Simulation summary

low quartz (SiO2), (Vac_Si–S_O) defect complex, charge -1, spin 1/2, about C1 symmetry, nucleus: O with 2 Si at 1.61 to 1.65 Å, 4.6 Å from the atom with the most spin by r2SCAN on HSE06 geometries (remark: this charge is never the stable one; in a test radical the isotropic part was over 25% off the all-electron value) -> isotropic ¹⁷O hyperfine coupling a -4.98 MHz, axial ¹⁷O hyperfine coupling b (A∥ = a + 2b) -2.43 MHz
monoclinic HfO2 (P21/c), Y on Hf's site next to a vacancy of O, on the O site with 3 Hf neighbours at a mean 2.08 Å, net spin 0 μB at charge -1 and 1 μB at charge -2 by HSE06 + one-dimensional multiphonon theory (remark: the pair isn't bound at some charges; such values missed their lab check badly, and real capture can be far faster) -> direct multiphonon capture cross-section at 300 K (electron capture at charge -1) 1e-18 cm², direct multiphonon capture cross-section at 150 K (electron capture at charge -1) 3.3e-20 cm², direct multiphonon capture cross-section at 450 K (electron capture at charge -1) 5.5e-18 cm², direct multiphonon capture coefficient at 300 K (electron capture at charge -1) 9.6e-12 cm³/s, activation energy of the capture cross-section near 300 K (electron capture at charge -1) 0.12 eV